hydroxylated rutile SnO2(110) slab, 4.7 terminal OH and 4.7 μ-OH per nm², Si atom (in SiH3; bonded to 3 H, and to O of the surface) of the adsorbed product of the step O-H* + SiH3(NiPr2) → O-SiH3* + HNiPr2, adsorbed at a surface density of 0.78 × 10¹⁴ per cm² / HSE06 ΔSCF on r2SCAN+rVV10 geometries (remark: its lab check passed, but had no case like this; the product may have lower forms) / BE(Si 2p3/2) relative to E_vac of the surface prior to adsorption (single-line experimental calibration) 106.16 eV
the reaction MoCl5* → MoCl4* + Cl* on Si-terminated Mo3Si(110) precovered with 5.9 CH3 per nm², 1.35 nm² cell / harmonic transition-state theory on optB88-vdW//rev-vdW-DF2 (remark: the same calculation in rev-vdW-DF2 missed its lab check on clean surfaces' barriers; the layer rearranges into a higher form than its reference, and a lower one may exist; may be too fast, as any rise to the separated fragments isn't counted) / 200 °C forward rate constant, log10(k/s⁻¹) 7.9 / 300 °C forward rate constant, log10(k/s⁻¹) 8.8 / 400 °C forward rate constant, log10(k/s⁻¹) 9.5 / log10(reaction probability per collision from the gas) at 300 °C, site blocking by the layer ignored 0.0
gas-phase dissociation SbCl3(NMe3) → SbCl2(NMe3) + Cl / r2SCAN-D4//ωB97X-D3(BJ) (remark: not checked against measurements) / dissociation energy at 0 K 3.50 eV
H_i point defect near the interface of a-ZrO2 on a-Al2O3, amorphous Al2O3 layer, 1.4 Å away from interface 2, bonded to 1 oxygen when the charge is +1 and to 1 zirconium when it is -1, Fermi level at the top of the valence band of amorphous ZrO2, with respect to H2 molecules / hybrid DFT (HSE06) (remark: one site in one model; not checked against measurements) / E_form(q = -1) 4.69 eV
theta-Al2O3, gallium–hydrogen defect pair (Ga_Al–H_i), charge 0, spin 1/2, on the Al site with 4 O at a mean 1.77 Å, about C1 symmetry, nucleus: O with 3 Al at 1.77 to 1.88 Å, 2.22 Å from the atom with the most spin / hybrid DFT (HSE06) (remark: this charge is never the stable one) / Np↑ − Np↓ in the atom's PAW sphere 0.031 electrons
wurtzite CdSe, palladium interstitial defect (Pd_i) / hybrid DFT (HSE06) (remark: a lower state may be missing; spin-orbit coupling matters here, and is left out; less sure for a partly filled d or f shell; this method missed its lab check) / (+/0) CTL above the VBM 0.56 eV / (+/0) CTL below the CBM 1.02 eV
zincite (ZnO), lithium–nitrogen defect pair (Li_Zn–N_O), charge -1, spin 1/2, about C3v symmetry, nucleus: Zn with 1 N at 1.93 Å and 3 O at 1.98 to 2.02 Å, 1.93 Å from the atom with the most spin, mean of 3 alike / DD-PBE0 on HSE06 geometries / quadrupole coupling constant of ⁶⁷Zn -18.8 MHz / net spin within the atom's Voronoi cell 0.013 electrons
interstitial-type O defect near the interface of an orthorhombic Hf0.5Zr0.5O2(100) layer on non-crystalline SiO2, 1.2 Å from interface 1 on the a-SiO2 side, q = +2: 1 O + 1 Si neighbours, q = -2: 1 Hf + 1 Si neighbours / DFT (r2SCAN) (remark: one site in one model; includes a wider rearrangement of the stack; the defect moves or rebonds away from this site; its depth differs with its charge; the same calculation in HSE06 missed its lab check) / (+1/0) charge transition level above the VBM of orthorhombic Hf0.5Zr0.5O2 0.95 eV
the transition state of the gas-phase protolysis Ti(OH)I3 + H2O → Ti(OH)2I2 + HI, singlet path / ωB97X-D3(BJ) / magnitude of the imaginary wavenumber 923 cm⁻¹ / total Hirshfeld charge of the reactant 1 fragment -0.05 e
aminated monoclinic HfO2(001) with surface densities of 3.8 bridging NH2/nm² and 3.8 bridging OH/nm², band of the symmetric N-H stretch of weakly hydrogen-bonded NH2 bonded to two Hf (one mode per cell) at the reacting site after the step N-H* + MoO2Cl2 → N-MoO2Cl* + HCl, 1.1 nm² supercell / DFT (PBEsol) (remark: such values missed their lab check in r2SCAN+rVV10; the product may have lower forms) / harmonic frequency ω 3337 cm⁻¹
low-cristobalite SiO2 (101) facet terminated by single silanols at 4.9/nm², C atom (in C3H7O2V; bonded to H, O and 2 C) of the adsorbed product of the step O-VO(OiPr)2* + H → O-VO(OiPr)* + iPrOH (earlier: VO(OiPr)3 binds at O-H and loses OiPr as iPrOH), adsorbed at a surface density of 0.61 × 10¹⁴ per cm² / HSE06 ΔSCF on r2SCAN+rVV10 geometries (remark: not checked against measurements; the product may have lower forms) / core-level C 1s binding-energy shift (relative to C bonded to H, O and 2 C in gaseous VO(OiPr)3) -0.45 eV
amorphous InGaZnO4 (cooled at 3 K/ps), Zn atom (bonded to 4 O; 3.59 Å from the defect) at an O vacancy holding one H (charge +1; as H on metal; the missing O was bonded to 1 In, 1 Ga and 1 Zn; nearest metals Zn at 1.8 Å, In at 2.0 Å, Ga at 2.5 Å, Ga at 3.3 Å and In at 3.7 Å) / DFT (r2SCAN) (remark: such values missed their lab check; a learned potential made the glass) / ⁶⁷Zn C_Q 22.4 MHz / quadrupole asymmetry parameter η 0.52
Pca2₁ Hf0.5Zr0.5O2 with 6.25% Pr on cation sites, compensated by vacancies on 1.56% of O sites, stress-free, Hf15Zr15Pr2O63 SQS supercell, one configuration / r2SCAN+rVV10 (remark: not checked against measurements) / lattice constant a 5.278 Å / cell parameter b 5.063 Å / cell length c 5.102 Å
amorphous 3:1:1 indium-gallium-zinc oxide, O atom (bonded to 2 In and 2 Zn; 2.97 Å from the defect) at an O vacancy with one H 2.2 Å away (charge -1; as H on metal; the missing O was bonded to 2 In and 1 Zn; the metals nearest to the vacant site are In at 1.6 Å, Zn at 1.7 Å, In at 2.4 Å, Ga at 3.3 Å and In at 3.5 Å) / LAK on r2SCAN geometries (remark: such values missed their lab check; a learned potential made the glass; it may ionize in a larger cell; metals trap two of the electrons, and in HSE06 such forms are almost never as stable as charge +1) / C_Q(¹⁷O) 2.49 MHz
wurtzite GaN (P63mc), calcium–phosphorus defect pair (Ca_Ga–P_N), N↑ − N↓ equivalent to 0 μB at q = +1 and 1 μB at q = 0, higher-lying local minimum at q = +1 / DFT (r2SCAN) (remark: it has rearranged away from the named sites; one vibration describes it poorly; from an extrapolated curve; such values missed their lab check) / Huang–Rhys factor in charge state +1, starting from the geometry of charge state 0 25 / Huang–Rhys factor in charge state 0, starting from the geometry of charge state +1 110
crystalline AlSb (F-43m) containing 6.25 Be_Al impurities per hundred Al sites (1.1×10²¹ cm⁻³), neutral dopants in a periodic supercell, lattice constants fixed at the undoped r2SCAN+rVV10 values, without SOC / LAK on r2SCAN geometries (remark: not checked against measurements) / dopant scattering strength for holes 0.22 eV from the band edge at scattering vector 0.72 Å⁻¹, as rms matrix element times cell volume 39 eV Å³
SiH2Cl on δ-Ni2Si(100) in the b < a < c setting, Ni-terminated, precovered with Cl (5.7 nm⁻²), 1.05 nm² surface supercell / r2SCAN+rVV10//rev-vdW-DF2 (remark: the same calculation in rev-vdW-DF2 missed its lab check on clean surfaces) / formation energy relative to SiH4(g), HCl(g) and H2(g) -2.40 eV / adsorption energy relative to that on the clean surface (positive = destabilized) 0.66 eV
the reaction MoCp2* → Mo(cyclo[CCHCHCHCH])(Cp)* + H* on Si-terminated hexagonal MoSi2(10-11) / r2SCAN+rVV10//rev-vdW-DF2 (remark: this method puts whole depositions too far uphill; the surface itself rearranges) / reaction energy with each species adsorbed separately -0.23 eV
the reaction SiHCl3* → SiCl3* + H* on Co/Si-terminated CoSi(100) precovered with 8.5 Cl per nm², 1.17 nm² cell / harmonic transition-state theory on r2SCAN+rVV10//rev-vdW-DF2 (remark: the same calculation in rev-vdW-DF2 missed its lab check on clean surfaces' barriers; the layer rearranges into a higher form than its reference, and a lower one may exist; any barrier to entering the layer is left out; the slab's lower magnetic state isn't used; may be too fast, as any rise to the separated fragments isn't counted) / log10(reaction probability per collision from the gas) at 300 °C, site blocking by the layer ignored -17.0
4H-SiC, chlorine–nitrogen defect pair (Cl_C–N_i), most favourable atomic arrangement for each defect charge / DD-r2SCAN (remark: not checked against measurements) / minimum principal component of the elastic dipole tensor for q = 0 (positive = expansive) 10.6 eV / intermediate eigenvalue of the elastic dipole tensor in charge state 0 (positive for lattice expansion) 10.6 eV / largest principal value of the elastic dipole tensor in charge state 0 (positive for lattice expansion) 50.9 eV
amorphous In-Ga-O with In:Ga = 1:5, Ga atom (bonded to 5 O; 3.53 Å from the defect) at interstitial H (charge -1; as H on metal; nearest metals Ga at 1.5 Å, Ga at 2.2 Å, Ga at 2.6 Å, Ga at 3.2 Å and Ga at 3.3 Å) / HSE06 on r2SCAN geometries (remark: such values missed their lab check; a learned potential made the glass; usually not the lowest form at this charge) / C_Q(⁷¹Ga) -12.1 MHz
N replacing one Si atom near the interface of the HfO2/Si(001) stack after H addition, in the silicon, 2.1 Å away from interface 1 with HfO2, top (001) face / hybrid DFT (HSE06) (remark: one site in one model; shallow levels aren't counted; includes a wider rearrangement of the stack; its depth differs with its charge) / stable charge state at the Si VBM 2 e / stable charge state at the Si CBM 0.00 e
gaseous ZrCl3(OiPr), name: trichloro(isopropoxo)zirconium / G0W0@ωB97X-D3(BJ)//ωB97X-D3(BJ) (remark: not checked against measurements) / vertical ionization energy from occupied level 1 (counted from the HOMO, degenerate levels as one) 11.4 eV / vertical ionization energy from occupied level 2 (counted from the HOMO, degenerate levels as one) 11.6 eV / vertical ionization energy from occupied level 3 (counted from the HOMO, degenerate levels as one) 12.0 eV / vertical ionization energy from occupied level 4 (counted from the HOMO, degenerate levels as one) 12.2 eV / vertical ionization energy from occupied level 5 (counted from the HOMO, degenerate levels as one) 12.5 eV / vertical ionization energy from occupied level 6 (counted from the HOMO, degenerate levels as one) 13.0 eV
interstitial oxygen close to the interface of SiO2 with the (11-20) face of 4H-SiC, distance to interface 1 = 0.0 Å, in a-SiO2, CN(Si) = 3 at q = +2, CN(Si) = 2 at q = -2 / HISS (remark: one site in one model; shallow levels aren't counted; includes a wider rearrangement of the stack; the defect moves or rebonds away from this site; its depth differs with its charge) / favored charge state with the Fermi energy at the 4H-SiC VBM 2 e / stable charge q for a Fermi energy at the 4H-SiC conduction-band edge -2 e
rutile-structured TiO2 with 1 bismuth substituted for titanium and 1 interstitially incorporated hydrogen per 16 formula units, energetically most favorable arrangement found, no external stress, P1 space group, axes of the rutile parent cell with a ≤ b, single-domain fixed-cell response at 0 K / r2SCAN+rVV10 with PBEsol's Born charges and ε∞ (remark: this method missed its lab check; the rutile cell can't hold a distortion that may lower it; a very soft mode makes the permittivity uncertain along one axis; functionals disagree on how polar it is; the cell is polar, so this may be a frozen ferroelectric's response; undoped rutile TiO2 comes out much too soft) / lowest principal static dielectric constant 154 / intermediate principal value of the static permittivity tensor 321 / largest principal component of the total (electronic + ionic) static dielectric tensor 510
clean AlN(10-10) surface, C atom (in C10H24N3W; bonded to 3 H and C; one of 6 alike) of reacted W(NtBu)2(NMe2)2 (split into C10H24N3W (on Al and N) and C2H6N (on Al)), adsorbed at a surface density of 0.59 × 10¹⁴ per cm² / r2SCAN on r2SCAN+rVV10 geometries (remark: other products may be lower) / net Bader charge of the carbon atom in the ground state 0.02 e / final-state partial charge on C from Bader analysis, including the charge of the core hole -1.08 e / increase in the adsorbate's Bader electron population with the core hole (an overestimate of the charge transfer) 0.20 / spread of initial-state C 1s binding-energy shifts over like sites (maximum minus minimum) 0.58 eV
amorphous In-Ga-Zn oxide (In:Ga:Zn = 10:1:1), 16 non-hydroxyl O atoms (those within 4 Å of the defect) at an O vacancy holding two H (charge +2; as one H on metal and a hydroxyl; the missing O was bonded to 2 Ga and 1 Zn; nearest metals Ga at 1.8 Å, Zn at 1.9 Å, Ga at 2.8 Å, Ga at 3.2 Å and In at 3.5 Å) / DFT (r2SCAN) (remark: not checked against measurements; a learned potential made the glass; without the cell's charged background, about 0.2 eV higher per unit of positive charge) / initial-state contribution to the mean oxygen 1s binding-energy shift from the same atoms in the absence of the defect 0.04 eV
Si(OSiH3)2Cl–OSiH3 + H2O (aqueous Si–O cleavage assisted by H3PO4, SiO2 cluster model), plus 3 explicit H2O, etchant conc. 1 M, proceeding associatively / PBE0-D3(BJ)/SMD//B3LYP-D4 (remark: this method missed its lab check; the change with temperature is unreliable; a structure keeps a stray imaginary mode) / common logarithm of the transition-state theory (TST) rate per bond per second in 1 molar etchant at 80 °C 1.3 / common logarithm of the transition-state theory (TST) rate per bond per second in 1 molar etchant at 160 °C 1.4
initial complex formed between W(OH)3Br2 and H2O in the gas phase before protolytic cleavage to W(OH)4Br and HBr, multiplicity = 2 / r2SCAN-D4//ωB97X-D3(BJ) (remark: not checked against measurements; strong spin-orbit coupling is left out) / relative enthalpy at 298 K (vs. separated reactants) -64.2 kJ mol⁻¹
beta-Si3N4, substitutional bismuth impurity at the silicon site (Bi_Si), charge -2, spin 1/2, about Cs symmetry, nucleus: Bi with 4 N at 2.17 to 2.55 Å, part of the defect and with the most spin / hybrid DFT (HSE06) / net spin within the atom's Voronoi cell 0.493 electrons / integrated s spin density inside the atomic PAW sphere -0.001 electrons / Np↑ − Np↓ in the atom's PAW sphere 0.322 electrons / d-projected spin magnetization within the atom's PAW sphere 0.013 electrons
a shorted capacitor of polar (Pca21) Hf0.5Zr0.5O2 (001) on Ti-ended TiN(111) and under Ir(111), 8 cation planes thick, ordered alloy, rock-salt TiN and fcc Ir strained to fit the film, abrupt single-domain model, polarization counted from cubic fluorite, polarized toward the top interface / TASK on r2SCAN+rVV10 geometries (remark: not checked against measurements; the top electrode is strained by up to 6.9%) / through-thickness electric field in the film (positive along P, negative against it) 11.2 MV/cm
amorphous 2:1:2 indium-gallium-zinc oxide, Ga atom (bonded to 5 O; 3.89 Å from the defect) at an O vacancy (charge 0; the missing O was bonded to 2 In and 1 Zn; nearest metals In at 1.9 Å, Zn at 2.3 Å, Zn at 2.6 Å, In at 2.7 Å and Zn at 3.2 Å) / LAK on r2SCAN geometries (remark: such values missed their lab check; a learned potential made the glass; it may ionize in a larger cell) / C_Q(⁷¹Ga) -18.5 MHz